compound & case & method & remark & result \\
\hline
CH3N(CH2)CH3 adsorbed on Al-terminated Ni2Al3(10-11) & - & rev-vdW-DF2 & this method missed its lab check & energy of formation from CH4(g), NH3(g) and H2(g) 1.37 eV \\
interstitial O near the interface of HfO2 on GaN(0001) & 4.4 Å into the amorphous HfO2 from interface 2, the N face, (000-1), of GaN against HfO2, bonded to 3 Hf + 1 O at charge 0, bonded to 4 Hf at charge -2, Fermi level at the VBM of GaN, against O2 molecules & HSE06 & one site in one model; not converged with the cell's size; not checked against measurements & formation energy of the defect with charge q = -1 1.87 eV; formation energy of the defect with charge q = -2 2.50 eV \\